Computed values

- CdClF (Pnma, #62): r2SCAN+D4 crystal density 4.99 g/cc, formation energy with respect to competing phases 49 meV atom⁻¹
- TiFeCo2 (Fm-3m, #225): r²SCAN √⟨v_F²⟩ 4.50 10⁵ m/s, squared plasma energy (ħω_p)² of the majority spin channel less that of the minority channel 13.2 eV²